Simulation summary

ZrO2 (polar orthorhombic Pca2₁) doped with In on 6.25% of the cation sublattice and charge-balanced by vacancies on 1.56% of O sites, (001) film at +2% biaxial strain, one quasi-random Zr30In2O63 cell, uniform polarization reversal with the polar and spacer layers swapping roles by r2SCAN+rVV10 (remark: not checked against measurements) → ΔE(reversed − initial), same dopant site occupancy 4.6 meV per formula unit, c-axis spontaneous polarization, half the polarization change on switching 42.8 μC/cm2
cation–anion codoped Pca2₁ ZrO2 (Sc on 6.25% of cation sites, H on 3.12% of anion sites), stress-free, one quasi-random Zr30Sc2O62H2 cell, uniform polarization reversal with the polar and spacer layers swapping roles by LDA (remark: not checked against measurements) → ΔE(reversed − initial), same dopant site occupancy 20.7 meV per formula unit, c-axis spontaneous polarization, half the polarization change on switching 54.9 μC/cm2